[HSE06 hybrid DFT] LiCo₆Ge₆ (space group P6/mmm, no. 191), (101̄1)-oriented surface, 3.7 Å slab: electronic density of states near the Fermi level (within about 0.2 eV) = 0.398 states/eV per atom
[DFT (PBEsol)] Cd2HgZn2S5 (space group Cm): calculated widest DOS gap near the Fermi level EF = 0.882 eV, calculated energy gap between occupied and unoccupied states = 0.882 eV
[HSE12s] CaAg₂IrF₈ (space group P2/m, no. 10), neutral H interstitial defect, 36-atom host supercell: cell spin magnetic moment = 4 μ_B, largest atomic spin magnetic moment = 0.652 μ_B
[HISS] LuSeO3Cl (space group Pnma), (010) surface, 6.8 Å film: valence band maximum below the vacuum level = 8.87 eV
[HSE06 hybrid DFT] CuAuO2 (space group I4122), Pb substituting for Au, 1 in 8: electronic density of states near the Fermi level (within about 0.4 eV) = 0.234 states/eV per atom
[HISS+SOC] TaN (tantalum mononitride) (space group I4₁md, no. 109), (110)-oriented surface, 5.1 Å slab: valence band maximum below the vacuum level = 3.24 eV
[MS-PBEl] TiCuAl (space group I4mm), Ag substituting for Cu, 1 in 9 (remark: doubtful: it includes the strain energy of another functional's geometry): substitution energy E_sub = 0.41 eV
[r2SCAN meta-GGA] In₂Al₂P₃As (space group Cm, no. 8), neutral Al monovacancy (next to 4 P), 32-atom cell, chemical potentials of the pure elements: energy of formation = 5.29 eV
[mBEEF] In₇P₅Sb₂ (space group P1, no. 1): calculated widest DOS gap near the Fermi level EF = 0.234 eV, calculated energy gap between occupied and unoccupied states = 0.234 eV
[DFT-LDA] MgCdZn₂Se₄ (space group P3m1, no. 156), Bi on the Zn site (site 1 of 2), 1 out of 8 (remark: doubtful: the moment doesn't fit the electron count, so bands are partly filled on this k-mesh): cell spin magnetic moment = 0.667 μ_B, largest atomic spin magnetic moment = 0.185 μ_B
[DFT (PBEsol)] TiTa₂Nb₂ (space group C2/m, no. 12), (110)-oriented surface, 13.0 Å slab: workfunction = 4.11 eV
[DFT (PBEsol)] Ni2AlP (space group P21/c), (010) surface, 10.9 Å film: electronic density of states near the Fermi level (within about 0.2 eV) = 0.434 states/eV per atom
[HSE06 hybrid DFT] Ca₂Cu₄SiGe (space group P3̄m1, no. 164), (101̄0)-oriented surface, 10.6 Å slab: workfunction = 3.42 eV
[r2SCAN meta-GGA] Li3IrO4 (space group P-1), Na substituting for Li (site 1 of 2), 1 in 18: cell spin magnetic moment = 0.000 μ_B, largest atomic spin magnetic moment = 0.918 μ_B
[HSE06 hybrid DFT] ZnTe (zinc telluride) (space group P4₂/mnm, no. 136): formation energy per atom = -0.57 eV atom⁻¹ [experiment: ZnTe (F-43m): formation enthalpy -0.618 eV/atom (298 K)]
[DFT (PBEsol)] Ca2Au8Sn (space group P-1), neutral Au vacancy (next to 4 Au and 2 Sn), 33-atom cell: average outward movement of the atoms coordinating the defect site = -0.357 Å, max. displacement of host atoms = 1.300 Å